With HSE06+D3(BJ), we obtain for antimony selenobromide (P3m1) (P3m1-ordered, unlike-pair fraction 12%) (remark: doubtful: it includes the strain energy of another functional's geometry) an energy relative to the P63mc order of 183.3 meV/atom.